DFT results

MS0 gives Co4Ru2ScZrC2 [I4/mmm] a magnetization M of 0.31 μ_B/atom.